First-principles data

PdAu5Zn8 (I-4)
functional: r²SCAN
ε1 at 633 nm: -27
imaginary part of the dielectric function at 633 nm: 14